Calculated properties

* ZrIr₂Si₂ in I4/mmm: SevenNet-l3i5 (machine-learned potential) ΔH_f -0.95 eV atom⁻¹
* Y₃TiO in Pm3̄m: SevenNet-l3i5 (machine-learned potential) ΔH_f -1.10 eV atom⁻¹
* Co₂SSe₂ in R3̄m: r2SCAN+rVV10 (remark: doubtful: it includes the strain energy of another functional's geometry) ΔH_f -0.29 eV atom⁻¹
* Co2PtNi in Pmmm: GGA-PBEsol ΔH_f -0.03 eV atom⁻¹